Computed values

Crystal & Space group & Functional & Energy difference ΔE with respect to the P31c phase [meV/atom] \\
\hline
willemite-II Si3N4 & I-43d & PET-OMAD-S (machine-learned potential) & 83.60 \\